Q: What does PET-OMat-S+D3(BJ) (machine-learned potential) give for trigonal Ga2TeSe (space group P3m1) (+1.6% biaxial strain in the (0001) plane, other dimensions held)?
A: The energy difference ΔE with respect to the unstrained lattice is 4.242 meV atom⁻¹ and the direction-averaged in-plane stress σip (positive for tension) is 1.521 GPa.

Task: estimate the DFT (LDA) result for monoclinic In2SeS (space group Cm) (Cm order with 67% unlike pairs).
Answer: calculated Eg 0.30 eV